Calculated properties

* Ca3La2Rh2 (C2/m): r²SCAN principal EFG component Vzz at the La site -5.26 ×10²¹ V/m², EFG asymmetry parameter η at the La site 0.69, La quadrupolar coupling constant CQ (absolute value) 26.2 MHz, highest pure quadrupole resonance frequency of lanthanum 5.33 MHz, principal EFG component Vzz at the Rh site -11.4 ×10²¹ V/m², EFG asymmetry parameter η at the Rh site 0.35
* Rh3Sn2Sb2 (P21/c): r²SCAN principal EFG component Vzz at the Sn site 18.0 ×10²¹ V/m², EFG asymmetry parameter η at the Sn site 0.46, principal EFG component Vzz at the Sb site 28.0 ×10²¹ V/m², EFG asymmetry parameter η at the Sb site 0.30, Sb quadrupolar coupling constant CQ (absolute value) 368 MHz, highest pure quadrupole resonance frequency of antimony 108 MHz
* Sc4GeSiN (Cmcm): r²SCAN principal EFG component Vzz at the N site 3.07 ×10²¹ V/m², EFG asymmetry parameter η at the N site 0.00, N quadrupolar coupling constant CQ (absolute value) 1.52 MHz, highest pure quadrupole resonance frequency of nitrogen 1.14 MHz
* CaAcAsTe (R3m): r2SCAN+rVV10 principal EFG component Vzz at the Ca site 0.15 ×10²¹ V/m², EFG asymmetry parameter η at the Ca site 0.00, Ca quadrupolar coupling constant CQ (absolute value) 0.148 MHz, highest pure quadrupole resonance frequency of calcium 0.032 MHz, principal EFG component Vzz at the Ac site 3.46 ×10²¹ V/m², EFG asymmetry parameter η at the Ac site 0.00
* C26H32Cl4N4O2Pt (P-1): r2SCAN+rVV10 principal EFG component Vzz at the O site 15.8 ×10²¹ V/m², EFG asymmetry parameter η at the O site 0.16, O quadrupolar coupling constant CQ (absolute value) 9.77 MHz, highest pure quadrupole resonance frequency of oxygen 2.92 MHz
* BaCu6Ge2S8 (Pbcm): r²SCAN principal EFG component Vzz at the Ba site -9.24 ×10²¹ V/m², EFG asymmetry parameter η at the Ba site 0.48, Ba quadrupolar coupling constant CQ (absolute value) 52.7 MHz, highest pure quadrupole resonance frequency of barium 27.4 MHz
* La3PS2 (Immm): r2SCAN+rVV10 principal EFG component Vzz at the P site 0.61 ×10²¹ V/m², EFG asymmetry parameter η at the P site 0.84, principal EFG component Vzz at the S site 0.27 ×10²¹ V/m², EFG asymmetry parameter η at the S site 0.79, S quadrupolar coupling constant CQ (absolute value) 0.451 MHz, highest pure quadrupole resonance frequency of sulfur 0.248 MHz
* HfZrTiAg (P4mm): r²SCAN principal EFG component Vzz at the Ag site -4.53 ×10²¹ V/m², EFG asymmetry parameter η at the Ag site 0.00